First-principles data

When an As atom occupying a Se lattice site (site 4 of 7) in trigonal Mo₂Ta₂SSe₇ [P3m1] (doped with 4.76% arsenic) is calculated with PBE+D3(BJ) (remark: doubtful), the density of states within about 0.4 eV of the Fermi level is 0.459 states/eV per atom.